## α-cristobalite SiO2(101) with 4.9 single silanols per nm², band of the Zr-Cl stretch of Cl bonded to Zr (mixed with the skeletal bend at Hf bonded to five O; one mode per cell) at the reacting site after the step Hf-O-H* + ZrCl4 → Hf-O-ZrCl3* + HCl (earlier: HfCl4 binds at O-H and loses Cl as HCl, then H2O replaces the grafted group's Cl with OH, releasing HCl (three times)), 1.6 nm² cell
rev-vdW-DF2 results
remark: the product may have lower forms
avg. bond length (stretching bonds): 2.434 Å

## H-terminated Si(100)-(2×1) (one H per dimer atom), band of the Si-H stretch of SiH bonded to three Si (one mode per cell) at the reacting site after the step Si-H* + HfI4 → Si-HfI3* + HI, 1.2 nm² supercell
rev-vdW-DF2 results
remark: the product may have lower forms
avg. bond length (stretching bonds): 1.502 Å

## NH2/NH-terminated β-Si3N4(0001) (6.0 NH2 nm⁻², 6.0 NH nm⁻²), band of the antisymmetric Mo-F stretch of F bonded to Mo (2 modes per cell) at the reacting site after the step N-MoF5* + N2H4 → N-MoF4(NHNH2)* + HF (earlier: MoF6 binds at N-H and loses F as HF; one surface proton had also moved), 1.5 nm² supercell
DFT (PBEsol) results
remark: the product may have lower forms
avg. bond length (stretching bonds): 1.961 Å